DFT results

compound  system  theory  remark  mean ICOHP per F-Al bond, added F with 1 Al neighbors [eV]  average covalent bond order ICOBI between F and Al for newly added F bonded to 1 Al
initially bare AlN(10-10), after adsorbing 8.6 F per nm²  0.93 nm² cell  r²SCAN+rVV10  a rebuilt layer, which a real surface needn't reach; from a provisional projection  -7.90  0.66